compound, space group, case, functional, remark, defect formation energy [eV]
ZnAg2Cl4, #82, "neutral Ag antisite on the Zn site (Ag_{Zn}), 35-atom cell, from the pure elements", r2SCAN, -, 3.0
ordered Ge0.6Si0.4, #119, "neutral Ge-site vacancy (V_{Ge}) (site 4 of 4), 30-atom cell, Ge-rich", HSE06, doubtful: it includes the strain energy of another functional's geometry, 4.3
ZnPd4Ca2Sb3, #115, "neutral Pd-site vacancy (V_{Pd}) (site 1 of 3), 30-atom cell, from the pure elements", AM05, doubtful: it includes the strain energy of another functional's geometry, 1.1
Ba2Ru3O10, P-1, "neutral O vacancy (site 2 of 4), 30-atom cell, from the pure elements", PBEsol, -, 1.1
Bi4As2S3, #164, "neutral As antisite on the Bi site (As_{Bi}) (3-fold site), 36-atom cell, from the pure elements", rVV10, -, 0.7
La3Co2Sn7, P2/m, "neutral O interstitial, 24-atom cell, from the pure elements", TM, doubtful: it includes the strain energy of another functional's geometry, -3.6
BiSn5Y8, #82, "neutral H in an interstitial position (H_{i}), 28-atom cell, from the pure elements", r2SCAN, -, -0.4
Mo3WS2Te6, #25, "neutral S antisite on the Te site (S_{Te}) (site 1 of 3), 24-atom cell, from the pure elements", r2SCAN+rVV10, -, -1.2